Compound & Space group & Case & Functional & Result \\
\hline
LaSbSiO6 & P312 & - & r²SCAN & formation energy from the elements -2.69 eV atom⁻¹ \\
CuBe2BS4 & I-42m & temperature: 300 & r2SCAN+rVV10 & lattice thermal conductivity along the c axis at 300 K (BTE, r2SCAN) 24.60 W m-1 K-1 \\
ZnBe2O3 & Imm2 & temperature: 300 & HSE06 & c-axis lattice thermal conductivity at 300 K from the Boltzmann transport equation with HSE06 36.41 W m-1 K-1 \\
Ba2ZrTeO6 & Fm-3m & - & r²SCAN & theoretical Kane energy parameter of the lowest vertical band-to-band transition 0.68 eV \\
LiZn2Ge & F-43m & - & r²SCAN & theoretical density 5.78 g/cm³; atomisation energy per atom 2.13 eV atom⁻¹; total DOS at the Fermi energy 0.276 per eV per atom \\
Zr3Al2SiN & Fd-3m & - & r²SCAN & bulk modulus B0 150 GPa \\
ZnBeS2 & P3m1 & temperature: 300 & Boltzmann equation in PET-MAD, on a structure that the potential relaxed and DFT didn't & average κL at 300 K (MLIP, BTE) 28.03 W m-1 K-1; largest eigenvalue of the κl tensor at 300 K (MLIP + BTE) 30.25 W m-1 K-1; LTC in the most thermally resistive direction at 300 K from the phonon Boltzmann equation with MLIP force constants 23.59 W m-1 K-1; MLIP-based Boltzmann-transport lattice thermal conductivity anisotropy (highest/lowest direction) at 300 K 1.28; directionally averaged lattice thermal conductivity κL of the isotopically pure crystal at 300 K from the phonon BTE with an ML potential 30.22 W m-1 K-1; mean ratio of phonon linewidth to phonon frequency at 300 K from the Boltzmann equation with MLIP force constants 0.70 % \\
CoNi2Ga2Ge & Amm2 & - & r²SCAN & theoretical density 7.83 g/cm³; signed distance to the hull of all other phases (positive above) 11 meV per atom; atomisation energy per atom 4.23 eV atom⁻¹; total DOS at the Fermi energy 0.31 per eV per atom \\